We ran r²SCAN on O on F's site next to interstitial F in CaF2 (Fm-3m) (in its lowest form at each charge) (remark: not checked against measurements) and found that its trace of the relaxation volume tensor for q = -1, EF at the VBM is 10.1 Å3 and its ΔV_rel (q = -1, EF = EC) is -0.6 Å3. When the Hf–vacancy complex (Hf_Al–Va_O) in theta-Al2O3 (most stable configuration of each charge state) is calculated with r²SCAN (remark: not checked against measurements), the relaxation volume in charge state 0 is 6.5 Å3.